DFT results

clean a-InGaZnO4 slab, surface Zn atom (bonded to 3 O, and to N of the adsorbate; 1.5 Å below the adsorbate-free surface's top heavy atom; one of 2 alike) beside intact adsorbed SiMe2(NMe2)2, at a coverage of 0.86/nm² by PBEsol ΔSCF on r2SCAN+rVV10 geometries (remark: its lab check passed, but had no case like this; one small patch, and a learned potential made the glass) → ΔBE(Zn 2p3/2) vs. the substrate peak 0.32 eV